## CaPt<sub>2</sub>Zn<sub>4</sub>(100) (P4<sub>2</sub>/mnm)
RPBE results
remark: on (100), next to Pt
dissociative adsorption barrier of gas-phase H<sub>2</sub> (RPBE): 0.56 eV
RPBE transition-state energy for H<sub>2</sub> dissociation: 0.56 eV
RPBE dissociative adsorption energy of H<sub>2</sub> (adjacent fragments): 0.17 eV

## Sc<sub>4</sub>GeN<sub>3</sub>(10-10) (P6<sub>3</sub>/mmc)
RPBE results
remark: on (10−10), next to Ge and Sc
dissociative adsorption barrier of gas-phase H<sub>2</sub> (RPBE): 0.36 eV
RPBE transition-state energy for H<sub>2</sub> dissociation: 0.36 eV
RPBE dissociative adsorption energy of H<sub>2</sub> (adjacent fragments): 0.27 eV

## MoMn<sub>2</sub>B<sub>4</sub>(112) (Immm)
RPBE results
remark: on (112), next to B and Mo
dissociative adsorption barrier of gas-phase H<sub>2</sub> (RPBE): 0.11 eV
RPBE energy barrier for H<sub>2</sub> dissociation from the molecularly adsorbed state: 0.28 eV
RPBE transition-state energy for H<sub>2</sub> dissociation: 0.11 eV

## ZrAl<sub>2</sub>Si(112) (I-4m2)
RPBE results
remark: on (112), with the saddle 0.01 eV below the gas
dissociative adsorption barrier of gas-phase H<sub>2</sub> (RPBE): 0.00 eV

## Pd<sub>4</sub>AlSi(010) (Pmc2<sub>1</sub>)
RPBE results
remark: on (010), next to Pd
dissociative adsorption barrier of gas-phase H<sub>2</sub> (RPBE): 0.23 eV
RPBE transition-state energy for H<sub>2</sub> dissociation: 0.23 eV
RPBE dissociative adsorption energy of H<sub>2</sub> (adjacent fragments): -0.15 eV

## chalcopyrite MgSiP<sub>2</sub>(110)
RPBE results
remark: on (110), next to Mg and P
dissociative adsorption barrier of gas-phase H<sub>2</sub> (RPBE): 0.703 eV
RPBE transition-state energy for H<sub>2</sub> dissociation: 0.70 eV
RPBE dissociative adsorption energy of H<sub>2</sub> (adjacent fragments): 0.66 eV

## Sc4InN3 (P63/mmc), (0001) surface
RPBE results
remark: on the Sc side of (0001), nearest to Sc
dissociative adsorption barrier of gas-phase H<sub>2</sub> (RPBE): 0.185 eV
RPBE transition-state energy for H<sub>2</sub> dissociation: 0.19 eV

## YMg<sub>4</sub>Ga<sub>2</sub>(211) (P4<sub>2</sub>/mnm)
RPBE results
remark: on (211), next to Y
dissociative adsorption barrier of gas-phase H<sub>2</sub> (RPBE): 0.322 eV
RPBE energy barrier for H<sub>2</sub> dissociation from the molecularly adsorbed state: 0.40 eV
RPBE transition-state energy for H<sub>2</sub> dissociation: 0.32 eV